Simulation summary

With LAK on r²SCAN geometries, we obtain for F-43m 3C-SiC with 1.56% Tl occupancy of the Si site (7.6×10²⁰ cm⁻³) (neutral dopants in a periodic supercell, undoped r2SCAN lattice parameters, without SOC) (remark: not checked against measurements; the valence band edge is ill-defined) a calculated mean energy of the minority-spin impurity band in the gap (above the valence band edge) of 0.34 eV, a calculated bottom of the minority-spin impurity band in the gap (above the valence band edge) of 0.23 eV, a calculated top of the minority-spin impurity band in the gap (above the valence band edge) of 0.44 eV, a filling of the minority-spin impurity band in the gap of 51 %, a share on Tl of the minority-spin impurity band in the gap of 15 % and a share on Tl's neighbors of the minority-spin impurity band in the gap of 33 %.
With TASK on r²SCAN geometries, we obtain for AlAs (F-43m) with C on 1.56% of the Al sites (3.4×10²⁰ cm⁻³) (periodic array of neutral dopants, at the undoped r2SCAN lattice, no spin-orbit coupling) (remark: not checked against measurements) a calculated mean energy of the minority-spin impurity band in the gap (above the valence band edge) of 1.76 eV, a calculated bottom of the minority-spin impurity band in the gap (above the valence band edge) of 1.50 eV, a calculated top of the minority-spin impurity band in the gap (above the valence band edge) of 1.83 eV, a filling of the minority-spin impurity band in the gap of 4 %, a share on C of the minority-spin impurity band in the gap of 25 % and a share on C's neighbors of the minority-spin impurity band in the gap of 44 %.
With DFT (r2SCAN), we obtain for GaN (space group P63mc) doped with 1.2×10²¹ cm⁻³ Ca (2.78% of the Ga sublattice) (neutral dopants in a periodic supercell, undoped r2SCAN lattice parameters, without SOC) (remark: not checked against measurements; its carriers are neither clearly free nor bound; the valence band edge is ill-defined) a calculated mean energy of the minority-spin impurity band in the gap (above the valence band edge) of 0.18 eV, a calculated bottom of the minority-spin impurity band in the gap (above the valence band edge) of 0.14 eV, a calculated top of the minority-spin impurity band in the gap (above the valence band edge) of 0.20 eV, a filling of the minority-spin impurity band in the gap of 9 %, a share on Ca of the minority-spin impurity band in the gap of 7 % and a share on Ca's neighbors of the minority-spin impurity band in the gap of 46 %.